## m-HfO2, Sn_Hf–H_i complex, charge +1, C1 symmetry, local vibrational mode: the 2nd highest of 2, a bend or wag of H across its bond to O
DFT-r2SCAN results
proportion of the vibrational mode's kinetic energy localised on the hydrogen of the defect: 0.91
squared amplitude of the normalised mass-weighted eigenvector on one O atom at a distance of 0.98 Å from the defect H: 0.06

## wurtzite ZnO (P63mc), Al_Zn–N_O complex, charge 0, Cs symmetry, local vibrational mode: the 6th highest of 9, mainly a stretch of Zn-N
DFT-r2SCAN results
remark: may lie within the host's longitudinal optical band
proportion of the vibrational mode's kinetic energy localised on the nitrogen of the defect: 0.72
squared amplitude of the normalised mass-weighted eigenvector on one O atom at a distance of 1.81 Å from the defect Al: 0.04
kinetic energy fraction of the mode localized on a Zn neighbor at 1.95 Å from the defect N: 0.03
angle between the c axis and the displacement of the defect N atom: 18 °

## 4H-SiC, Cl_C–H_i complex, 4H polytype, charge +1, C1 symmetry, local vibrational mode: the 3rd highest of 3, a bend or wag of H across its bond to Si
DFT-r2SCAN results
proportion of the vibrational mode's kinetic energy localised on the hydrogen of the defect: 0.93
angle between the c axis and the displacement of the defect H atom: 22 °

## β-Si3N4, B_Si–C_Si complex, charge 0, C1 symmetry, local vibrational mode: the 4th highest of 5, in a phonon gap
DFT-r2SCAN results
remark: may lie within the host's longitudinal optical band
mode KE fraction on one nearby Si: 0.04
proportion of the vibrational mode's kinetic energy localised on the carbon of the defect: 0.03
squared amplitude of the normalised mass-weighted eigenvector on one N atom at a distance of 1.58 Å from the defect B: 0.02

## HfZrO4 (Pc), H_i center, polar orthorhombic phase, Hf and Zr in alternate (001) planes, charge -1, C1 symmetry, local vibrational mode: the 3rd highest of 3
DFT-r2SCAN results
proportion of the vibrational mode's kinetic energy localised on the hydrogen of the defect: 0.90
squared amplitude of the normalised mass-weighted eigenvector on one O atom at a distance of 2.15 Å from the defect H: 0.04
squared amplitude of the normalised mass-weighted eigenvector on one O atom at a distance of 2.29 Å from the defect H: 0.02

## diamond cubic Si (Fd-3m), interstitial C next to interstitial C, charge -1, C2h symmetry, local vibrational mode: the 3rd highest of 5
DFT-r2SCAN results
mode kinetic energy fraction on the defect C with the shorter nearest-neighbor C–Si distance: 0.71
kinetic energy fraction of the mode localized on a Si neighbor at 1.79 Å from the defect C: 0.18
kinetic energy fraction of the mode localized on a Si neighbor at 1.81 Å from the defect C: 0.09
angle of the motion from a ⟨100⟩ direction (for the defect's C with the shorter distance to its nearest Si): 21 degrees

## alpha-quartz SiO2 (P3221), C_Si–O_i complex, charge 0, C1 symmetry, local vibrational mode: the 5th highest of 5, in a phonon gap
DFT-r2SCAN results
remark: may lie within the host's longitudinal optical band
normalised kinetic energy distribution (KED) weight in the mode for a neighbouring O atom 1.45 Å away from the defect's O: 0.24
squared amplitude of the normalised mass-weighted eigenvector on one O atom at a distance of 1.39 Å from the defect C: 0.23
fraction of the mode's kinetic energy on a nearby Si atom (larger contribution of 2 such atoms): 0.16
mode kinetic energy fraction on the smaller contributor of 2 nearby Si atoms: 0.08
proportion of the vibrational mode's kinetic energy localised on the oxygen of the defect: 0.06
fractional contribution to the mode's kinetic energy from the larger contributor of 2 oxygen atoms 1.38 Å from the defect's carbon: 0.06

## InGaZnO4 (P2/m), H_i center, Ga and Zn ordered in rows, charge +1, C1 but nearly Cs symmetry, local vibrational mode: the highest of 3, mainly a stretch of O-H
DFT-r2SCAN results
proportion of the vibrational mode's kinetic energy localised on the hydrogen of the defect: 0.95
squared amplitude of the normalised mass-weighted eigenvector on one O atom at a distance of 0.97 Å from the defect H: 0.05

## hexagonal GaN, F_i–H_i complex, charge 0, Cs symmetry, local vibrational mode: the 6th highest of 8, in a phonon gap
DFT-r2SCAN results
squared amplitude of the normalised mass-weighted eigenvector on one N atom at a distance of 1.01 Å from the defect H: 0.56
proportion of the vibrational mode's kinetic energy localised on the hydrogen of the defect: 0.12
mode KE fraction on one nearby Ga: 0.06

## monoclinic ZrO2 (P21/c), Si_Zr–H_i complex, charge -1, C1 symmetry, local vibrational mode: the 4th highest of 6, a bend or wag of H across its bond to Si
DFT-r2SCAN results
proportion of the vibrational mode's kinetic energy localised on the hydrogen of the defect: 0.43
squared amplitude of the normalised mass-weighted eigenvector on one O atom at a distance of 1.63 Å from the defect Si: 0.25
proportion of the vibrational mode's kinetic energy localised on the silicon of the defect: 0.24

## zinc blende SiGe (F-43m), B_Ge–H_i complex, an ordered alloy, charge 0, C3v symmetry, local vibrational mode: the 5th highest of 6, 2-fold degenerate, in a phonon gap
DFT-r2SCAN results
proportion of the vibrational mode's kinetic energy localised on the hydrogen of the defect: 0.03

## zinc-blende InP (F-43m), Si on In's site next to a vacancy of In, charge -2, Cs symmetry, local vibrational mode: the 3rd highest of 6 found about its light atoms
DFT-r2SCAN results
remark: further local modes may be missing
proportion of the vibrational mode's kinetic energy localised on the silicon of the defect: 0.59
squared amplitude of the normalised mass-weighted eigenvector on a P atom 2.34 Å from the defect Si, larger of 2 such values: 0.17
lesser of the fractional contributions to the mode kinetic energy from the 2 P neighbours 2.34 Å away from the Si of the defect: 0.16
kinetic energy fraction of the mode localized on a P neighbor at 2.25 Å from the defect Si: 0.03
angle between ⟨110⟩ and the displacement of the defect Si atom: 1 °

## B3 AlAs, H_i center, charge +1, Cs but nearly C3v symmetry, local vibrational mode: the 3rd highest of 6
DFT-r2SCAN results
remark: less sure, as it changed much in a smaller cell; may lie within the host's longitudinal optical band
squared amplitude of the normalised mass-weighted eigenvector on one Al atom at a distance of 1.82 Å from the defect H: 0.30
fraction of the mode's kinetic energy on a nearby Al atom (largest contribution among 3 such atoms): 0.13
proportion of the vibrational mode's kinetic energy localised on the hydrogen of the defect: 0.12
mode kinetic energy fraction on the 2nd-largest contributor of 3 nearby Al atoms: 0.06
mode KE fraction on one nearby As: 0.03
modal KE fraction (nearby Al, 3rd highest value of 3): 0.03

## α-Al2O3 (R-3c), C on O's site next to Ge on Al's site, charge -1, C1 symmetry, local vibrational mode: the highest of 2
DFT-r2SCAN results
proportion of the vibrational mode's kinetic energy localised on the carbon of the defect: 0.87
squared amplitude of the normalised mass-weighted eigenvector on one Al atom at a distance of 1.86 Å from the defect C: 0.04
kinetic energy fraction of the mode localized on a Ge neighbor at 1.77 Å from the defect C: 0.03
angle between the c axis and the displacement of the defect C atom: 51 °

## monoclinic Ga2O3, P_Ga center, charge +2, at a 4-fold site of Ga, Cs symmetry, local vibrational mode: the 3rd highest of 4
DFT-r2SCAN results
proportion of the vibrational mode's kinetic energy localised on the phosphorus of the defect: 0.41
fractional contribution to the mode's kinetic energy from the larger contributor of 2 oxygen atoms 1.55 Å from the defect's phosphorus: 0.26
kinetic energy distribution (KED) fraction for the more weakly contributing of 2 O atoms located 1.55 Å from the defect P: 0.12
squared amplitude of the normalised mass-weighted eigenvector on one O atom at a distance of 1.57 Å from the defect P: 0.09
squared amplitude of the normalised mass-weighted eigenvector on one O atom at a distance of 1.56 Å from the defect P: 0.06

## HfSiO4 (I41/amd), N_O–P_Si complex, charge -2, Cs symmetry, local vibrational mode: the highest of 3, mainly a stretch of P-N
DFT-r2SCAN results
remark: may lie within the host's longitudinal optical band
proportion of the vibrational mode's kinetic energy localised on the nitrogen of the defect: 0.58
proportion of the vibrational mode's kinetic energy localised on the phosphorus of the defect: 0.23
squared amplitude of the normalised mass-weighted eigenvector on one O atom at a distance of 2.46 Å from the defect N: 0.03
angle between the c axis and the displacement of the defect N atom: 4 °